First-principles data

monoclinic Be2Si2As3P (#5), at 300 K
functional: r²SCAN
lattice thermal conductivity (a): 93 W/(m K)
lattice thermal conductivity (b): 91 W/(m K)
lattice thermal conductivity (c): 89 W/(m K)

trigonal Ni4Ta2O9 (#165), at 300 K
functional: r2SCAN+U
frequency below which heat is carried in 100 nm grains (50%): 73 cm-1
frequency below which heat is carried in 100 nm grains (90%): 190 cm-1

hexagonal K6MgO4 (#186), electrons
functional: HSE06 + spin-orbit coupling
Seebeck coefficient at 600 K (doping 1e+18 per cm³): -510 μV/K
Seebeck coefficient at 600 K (doping 1e+19 per cm³): -314 μV/K
Seebeck coefficient at 600 K (doping 1e+20 per cm³): -136 μV/K
Seebeck coefficient at 600 K (doping 1e+21 per cm³): -31 μV/K

triclinic C6H6AgClN4O4 (#2), holes
functional: r2SCAN + spin-orbit coupling
highest power factor over relaxation time (300 K): 11 ×10¹⁰ W/(m K² s)
highest power factor over relaxation time (600 K): 14 ×10¹⁰ W/(m K² s)
highest power factor over relaxation time (900 K): 14 ×10¹⁰ W/(m K² s)